P on Se's site in free-standing monolayer GaSe / HSE06 hybrid DFT (remark: such sites, shapes and spins missed their lab check) / N_↑ − N_↓ (q = -1): 0.0 μ_B / P–Ga bond length to the nearest neighbor (q = -1): 2.33 Å / net Bader charge of P in the -1 charge state: -0.83 e
one H2 molecule on free-standing monolayer h-BN with a single N vacancy, the relaxed defect's two sides differ, and one is called the upper, in its physisorption well on the upper side / HSE06-D3(BJ) on r2SCAN+rVV10 geometries (remark: the molecule can also react with the sheet) / net spin magnetisation: 1 μ_B / calculated zone-center energy gap in a periodic sheet of 71 atoms: 1.83 eV
Ti_In-H complex near the amorphous Al2O3/bixbyite In2O3(001) interface, at a depth of 3.7 Å from interface 1 in bixbyite In2O3 / HSE06 hybrid DFT (remark: one site in one model) / spin-only total magnetic moment of the supercell, charge state +1: 1 μ_B / Hirshfeld spin population of the most spin-polarized atom, Ti, charge state +1: 0.89 μ_B
nitrogen–oxygen-vacancy complex in the vicinity of the Si(001)–HfO2 interface, 0.3 Å into the amorphous HfO2 from interface 1, the upper (001) face of Si against HfO2 / HSE06 hybrid DFT (remark: one site in one model) / spin-only total magnetic moment of the supercell, charge state +1: 0.00 μ_B / shortest bond length of the N atom, to Si, charge state +1: 1.751 Å / IAO charge on the nitrogen atom (q = +1): -1.04 e